Simulation summary

At the r2SCAN+rVV10 level, the (10-1) surface of Magnéli phase V5O9 in P-1 shows a workfunction of 4.90 eV.
According to r2SCAN, the (331) surface of Cu2MnSn in Fm-3m has a workfunction of 4.21 eV.